Relaxed structures from a DFT study of these cases:
- the reaction Cd* + F* + H2(g) → CdH* + HF(g) at a top Cd atom (originally bonded to 7 F) on CdF2(111)
- the reaction CdH* + F* → Cd vacancy + CdHF(g) at a top Cd atom (originally bonded to 7 F) on CdF2(111)
- the reaction Cd* + 2 F* → Cd vacancy + CdF2(g) at a top Cd atom (originally bonded to 7 F) on CdF2(111)
- the reaction Cd* + 2 F* + H2(g) → Cd vacancy + CdHF(g) + HF(g) at a top Cd atom (originally bonded to 7 F) on CdF2(111)
- the etch reaction CdF2(s) + H2(g) → CdHF(g) + HF(g) of bulk CdF2 (Fm-3m)
- the reaction Cd* + F* + SiH4(g) → CdH* + SiH3F(g) at a top Cd atom (originally bonded to 7 F) on CdF2(111)
- the reaction Cd* + 2 F* + SiH4(g) → Cd vacancy + CdHF(g) + SiH3F(g) at a top Cd atom (originally bonded to 7 F) on CdF2(111)
- a top Cd atom (originally bonded to 7 F) carrying 1 H (the surface has 1 F fewer) on CdF2(111)

They can include metastable forms and reference structures, such as a clean host or a free molecule. Learned potentials proposed many of the starting structures, and made any amorphous part.

A slab (36 Cd, 71 F and 1 H atoms), relaxed in r2SCAN+rVV10 with the first 24 atoms held:
108
Lattice="13.1402 0 0 6.5701 11.3798 0 0 0 27.5" pbc="T T F"
F 0 -0.001 6.001
F 6.57 0 6.001
F 3.285 1.897 6.001
F 9.856 1.896 6
F 6.569 3.794 6.001
F 13.14 3.795 6.001
F 3.284 5.689 6.001
F 9.854 5.689 6.001
F 6.571 7.588 6.001
F 13.14 7.586 6.001
F 9.855 9.484 6
F 16.425 9.484 6.001
Cd 2.191 0 6.79
Cd 8.761 0 6.79
Cd 5.476 1.897 6.79
Cd 12.045 1.897 6.79
Cd 2.19 3.793 6.79
Cd 8.761 3.793 6.791
Cd 5.476 5.689 6.791
Cd 12.046 5.69 6.79
Cd 8.76 7.586 6.79
Cd 15.331 7.586 6.79
Cd 5.476 9.483 6.79
Cd 12.046 9.483 6.789
F 10.961 3.793 7.547
F 1.099 1.898 7.569
F 7.661 1.892 7.565
F 4.383 3.793 7.56
F 7.66 5.695 7.566
F 14.239 5.688 7.571
F 4.382 7.592 7.576
F 10.947 7.59 7.565
F 7.662 9.486 7.569
F 14.232 9.48 7.568
F 10.952 11.374 7.577
F 17.517 11.376 7.566
F 2.188 0.003 9.121
F 5.463 1.89 9.12
F 12.048 1.885 9.109
F 2.195 3.793 9.117
F 8.785 3.793 9.083
F 5.462 5.696 9.119
F 12.046 5.702 9.109
F 8.758 7.604 9.119
F 15.328 7.584 9.12
F 12.05 9.468 9.134
F 18.619 9.496 9.133
F 15.327 11.362 9.118
Cd 4.37 0.012 9.915
Cd 1.101 1.907 9.904
Cd 7.67 1.884 9.881
Cd 4.398 3.793 9.869
Cd 10.929 3.793 9.853
Cd 7.67 5.702 9.881
Cd 14.241 5.678 9.904
Cd 10.954 7.592 9.896
Cd 17.51 7.574 9.914
Cd 7.662 9.492 9.899
Cd 14.233 9.474 9.9
Cd 17.525 11.374 9.896
F 6.656 3.793 10.611
F 13.098 3.793 10.626
F 13.163 0.042 10.701
F 3.253 1.908 10.701
F 9.856 1.878 10.651
F 9.854 5.709 10.651
F 16.394 5.68 10.702
F 13.164 7.542 10.703
F 6.556 7.593 10.672
F 9.86 9.499 10.684
F 16.429 9.468 10.683
F 13.126 11.373 10.673
F 4.551 3.794 12.101
F 7.675 1.878 12.204
F 10.854 3.793 12.17
F 7.674 5.708 12.205
F 10.955 7.595 12.22
F 7.654 9.489 12.217
F 14.224 9.477 12.217
F 17.526 11.37 12.22
F 4.359 0.058 12.254
F 14.211 2.028 12.302
F 14.215 5.555 12.304
F 4.36 7.53 12.252
Cd 12.963 3.792 12.926
Cd 13.141 0.017 13.004
Cd 9.82 1.867 12.986
Cd 3.319 2.008 13.047
Cd 6.623 3.793 12.989
Cd 3.321 5.581 13.042
Cd 9.82 5.72 12.986
Cd 6.557 7.588 13.002
Cd 13.142 7.569 13.004
Cd 9.847 9.515 12.998
Cd 16.416 9.451 12.999
Cd 13.128 11.378 13.002
F 2.157 0.034 13.763
F 5.535 1.905 13.809
F 11.984 1.916 13.787
H 2.7 3.79 13.771
F 8.763 3.793 13.793
F 5.531 5.683 13.807
F 11.985 5.67 13.786
F 8.755 7.614 13.783
F 15.299 7.551 13.76
F 12.032 9.483 13.777
F 18.602 9.482 13.778
F 15.325 11.352 13.783

A slab (36 Cd, 71 F and 1 H atoms), relaxed in r2SCAN+rVV10 with the first 24 atoms held:
108
Lattice="13.1402 0 0 6.5701 11.3798 0 0 0 27.5" pbc="T T F"
F 0 -0.001 6.001
F 6.57 0 6.001
F 3.285 1.897 6.001
F 9.856 1.896 6
F 6.569 3.794 6.001
F 13.14 3.795 6.001
F 3.284 5.689 6.001
F 9.854 5.689 6.001
F 6.571 7.588 6.001
F 13.14 7.586 6.001
F 9.855 9.484 6
F 16.425 9.484 6.001
Cd 2.191 0 6.79
Cd 8.761 0 6.79
Cd 5.476 1.897 6.79
Cd 12.045 1.897 6.79
Cd 2.19 3.793 6.79
Cd 8.761 3.793 6.791
Cd 5.476 5.689 6.791
Cd 12.046 5.69 6.79
Cd 8.76 7.586 6.79
Cd 15.331 7.586 6.79
Cd 5.476 9.483 6.79
Cd 12.046 9.483 6.789
F 10.96 7.586 7.546
F 4.377 0.004 7.566
F 10.951 0.005 7.577
F 7.662 1.894 7.568
F 14.231 1.899 7.568
F 4.381 3.788 7.577
F 10.947 3.789 7.566
F 7.661 5.684 7.566
F 14.239 5.691 7.57
F 4.384 7.586 7.559
F 7.662 9.489 7.566
F 14.238 9.482 7.569
F 2.187 0.017 9.119
F 5.479 1.884 9.133
F 12.049 1.909 9.132
F 8.757 3.776 9.119
F 15.328 3.794 9.121
F 5.464 5.684 9.119
F 12.046 5.679 9.11
F 8.784 7.586 9.085
F 15.335 7.587 9.116
F 12.045 9.495 9.108
F 18.604 9.489 9.119
F 15.328 11.378 9.12
Cd 4.384 0.005 9.896
Cd 7.662 1.888 9.9
Cd 14.232 1.905 9.9
Cd 4.37 3.805 9.915
Cd 10.954 3.787 9.896
Cd 7.67 5.678 9.882
Cd 14.241 5.701 9.904
Cd 4.398 7.586 9.869
Cd 10.93 7.587 9.853
Cd 7.67 9.495 9.881
Cd 14.241 9.473 9.902
Cd 17.51 11.368 9.913
F 6.653 7.586 10.614
F 13.1 7.588 10.626
F 13.126 0.006 10.673
F 3.29 1.911 10.684
F 9.859 1.882 10.684
F 6.556 3.788 10.675
F 13.161 3.833 10.699
F 9.856 5.671 10.651
F 16.395 5.701 10.698
F 9.855 9.501 10.652
F 16.396 9.472 10.698
F 13.162 11.338 10.701
F 4.546 7.586 12.107
F 4.384 0.009 12.222
F 7.653 1.891 12.218
F 14.223 1.901 12.218
F 10.955 3.784 12.223
F 7.677 5.673 12.205
F 10.86 7.586 12.172
F 7.674 9.501 12.205
F 4.358 3.851 12.253
F 14.209 5.816 12.297
F 14.213 9.356 12.299
F 17.499 11.323 12.251
Cd 12.972 7.586 12.928
Cd 13.127 0.001 13.002
Cd 3.275 1.929 13
Cd 9.845 1.864 13
Cd 6.557 3.794 13.003
Cd 13.139 3.808 13.005
Cd 9.823 5.661 12.988
Cd 16.456 5.799 13.044
Cd 6.622 7.586 12.989
Cd 16.459 9.374 13.043
Cd 9.821 9.511 12.987
Cd 13.14 11.364 13.004
F 2.184 0.026 13.783
F 5.461 1.899 13.778
F 12.031 1.894 13.779
F 8.755 3.767 13.784
F 15.295 3.826 13.762
F 5.534 5.697 13.808
F 11.987 5.709 13.786
F 8.765 7.587 13.792
H 15.825 7.582 13.766
F 5.529 9.475 13.808
F 11.988 9.464 13.785
F 15.298 11.347 13.763

A slab (36 Cd, 71 F and 1 H atoms), relaxed in r2SCAN+rVV10 with the first 24 atoms held:
108
Lattice="13.1402 0 0 6.5701 11.3798 0 0 0 27.5" pbc="T T F"
F 0 -0.001 6.001
F 6.57 0 6.001
F 3.285 1.897 6.001
F 9.856 1.896 6
F 6.569 3.794 6.001
F 13.14 3.795 6.001
F 3.284 5.689 6.001
F 9.854 5.689 6.001
F 6.571 7.588 6.001
F 13.14 7.586 6.001
F 9.855 9.484 6
F 16.425 9.484 6.001
Cd 2.191 0 6.79
Cd 8.761 0 6.79
Cd 5.476 1.897 6.79
Cd 12.045 1.897 6.79
Cd 2.19 3.793 6.79
Cd 8.761 3.793 6.791
Cd 5.476 5.689 6.791
Cd 12.046 5.69 6.79
Cd 8.76 7.586 6.79
Cd 15.331 7.586 6.79
Cd 5.476 9.483 6.79
Cd 12.046 9.483 6.789
F 10.957 0.01 7.572
F 1.093 1.894 7.566
F 7.665 1.898 7.563
F 4.377 3.793 7.568
F 10.95 3.791 7.566
F 7.661 5.689 7.567
F 14.236 5.691 7.579
F 4.382 7.587 7.562
F 10.951 7.582 7.566
F 7.668 9.483 7.563
F 14.236 9.483 7.563
F 10.952 11.377 7.566
F 8.762 0.005 9.109
F 5.474 1.894 9.113
F 12.059 1.922 9.134
F 8.756 3.792 9.115
F 15.323 3.786 9.118
F 5.463 5.689 9.118
F 12.042 5.68 9.119
F 8.759 7.584 9.113
F 15.336 7.594 9.114
F 5.481 9.487 9.109
F 12.049 9.471 9.116
F 8.762 11.376 9.115
Cd 10.956 0.008 9.892
Cd 1.101 1.896 9.896
Cd 7.662 1.897 9.891
Cd 4.375 3.787 9.891
Cd 10.947 3.797 9.896
Cd 7.657 5.688 9.891
Cd 14.239 5.696 9.907
Cd 10.948 7.579 9.891
Cd 17.522 7.594 9.886
Cd 7.668 9.481 9.892
Cd 14.244 9.488 9.885
Cd 10.953 11.371 9.89
F 0.002 -0.001 10.664
F 3.29 1.883 10.664
F 9.853 1.895 10.664
F 6.559 3.793 10.664
F 13.17 3.844 10.712
F 9.841 5.687 10.664
F 16.395 5.69 10.659
F 6.569 7.585 10.662
F 13.157 7.56 10.658
F 9.86 9.474 10.667
F 16.437 9.499 10.659
F 13.14 11.376 10.659
F 10.959 0.011 12.223
F 1.1 1.892 12.209
F 7.654 1.895 12.211
F 4.349 3.793 12.208
F 10.943 3.792 12.206
F 7.646 5.685 12.219
F 10.967 7.558 12.208
F 17.504 7.591 12.195
F 7.669 9.475 12.213
F 14.25 9.473 12.193
F 10.958 11.363 12.219
H 14.281 5.768 12.333
Cd 3.286 1.882 12.989
Cd 9.851 1.902 12.991
Cd 6.543 3.794 12.988
Cd 13.151 3.81 13.004
Cd 9.843 5.683 12.989
Cd 16.347 5.706 12.97
Cd 13.194 7.526 12.97
Cd 6.551 7.58 12.987
Cd 9.87 9.46 12.988
Cd 16.433 9.495 12.992
Cd 6.579 11.378 12.991
Cd 13.145 11.361 12.984
F 5.422 5.693 13.749
F 12.075 9.437 13.746
F 8.757 0.008 13.772
F 5.467 1.891 13.77
F 12.057 1.914 13.77
F 8.748 3.791 13.771
F 15.304 3.785 13.774
F 12.05 5.659 13.773
F 8.76 7.577 13.768
F 15.357 7.636 13.82
F 5.482 9.481 13.772
F 8.768 11.367 13.773

A slab (36 Cd, 71 F and 1 H atoms), relaxed in r2SCAN+rVV10 with the first 24 atoms held:
108
Lattice="13.1402 0 0 6.5701 11.3798 0 0 0 27.5" pbc="T T F"
F 0 -0.001 6.001
F 6.57 0 6.001
F 3.285 1.897 6.001
F 9.856 1.896 6
F 6.569 3.794 6.001
F 13.14 3.795 6.001
F 3.284 5.689 6.001
F 9.854 5.689 6.001
F 6.571 7.588 6.001
F 13.14 7.586 6.001
F 9.855 9.484 6
F 16.425 9.484 6.001
Cd 2.191 0 6.79
Cd 8.761 0 6.79
Cd 5.476 1.897 6.79
Cd 12.045 1.897 6.79
Cd 2.19 3.793 6.79
Cd 8.761 3.793 6.791
Cd 5.476 5.689 6.791
Cd 12.046 5.69 6.79
Cd 8.76 7.586 6.79
Cd 15.331 7.586 6.79
Cd 5.476 9.483 6.79
Cd 12.046 9.483 6.789
F 4.381 0.002 7.564
F 1.096 1.897 7.564
F 7.666 1.898 7.563
F 4.383 3.797 7.568
F 10.95 3.791 7.564
F 7.668 5.69 7.567
F 14.235 5.689 7.562
F 4.38 7.586 7.585
F 10.939 7.586 7.571
F 7.67 9.483 7.567
F 14.235 9.482 7.56
F 17.524 11.376 7.566
F 2.196 0.003 9.116
F 8.76 0.001 9.108
F 5.479 1.898 9.114
F 12.049 1.896 9.112
F 2.193 3.796 9.114
F 8.764 3.79 9.117
F 5.486 5.697 9.123
F 12.04 5.686 9.108
F 8.733 7.586 9.134
F 15.322 7.584 9.116
F 5.489 9.476 9.121
F 12.041 9.486 9.107
Cd 4.382 0.004 9.891
Cd 10.96 0 9.887
Cd 1.103 1.902 9.89
Cd 7.672 1.891 9.889
Cd 4.389 3.794 9.89
Cd 10.952 3.789 9.891
Cd 7.664 5.687 9.896
Cd 14.227 5.691 9.883
Cd 10.944 7.586 9.892
Cd 17.51 7.589 9.926
Cd 7.666 9.487 9.895
Cd 14.226 9.481 9.881
F 16.429 9.484 10.636
F 0.013 0.008 10.663
F 3.294 1.907 10.668
F 9.864 1.886 10.666
F 6.582 3.785 10.665
F 13.141 3.792 10.661
F 3.294 5.696 10.651
F 9.859 5.689 10.665
F 6.52 7.586 10.723
F 13.122 7.585 10.655
F 9.862 9.484 10.663
F 13.143 11.378 10.662
F 4.388 0.01 12.215
F 1.11 1.908 12.218
F 7.68 1.881 12.217
F 4.402 3.822 12.216
F 10.956 3.781 12.215
F 7.679 5.682 12.214
F 14.234 5.705 12.193
F 10.945 7.586 12.223
F 7.684 9.491 12.209
F 14.239 9.46 12.193
F 17.545 11.348 12.211
H 17.378 7.604 12.256
Cd 0.014 0.003 12.987
Cd 3.3 1.921 12.99
Cd 9.87 1.866 12.989
Cd 6.583 3.787 12.987
Cd 13.155 3.802 12.986
Cd 9.862 5.678 12.993
Cd 16.443 5.767 12.962
Cd 6.585 7.59 13.01
Cd 13.13 7.584 12.993
Cd 16.452 9.396 12.951
Cd 9.864 9.493 12.993
Cd 13.159 11.366 12.985
F 15.355 3.838 13.747
F 5.488 5.742 13.749
F 15.36 11.326 13.74
F 2.199 0.012 13.775
F 5.489 1.903 13.771
F 12.056 1.888 13.771
F 8.766 3.777 13.775
F 12.045 5.679 13.775
F 8.763 7.586 13.78
F 15.276 7.578 13.826
F 5.503 9.442 13.759
F 12.048 9.492 13.775

A molecule (1 Cd, 1 F and 1 H atoms), relaxed in r2SCAN+rVV10:
3
pbc="F F F"
Cd 0.098 -0.013 0.029
H 1.645 -0.22 0.483
F -1.743 0.233 -0.512
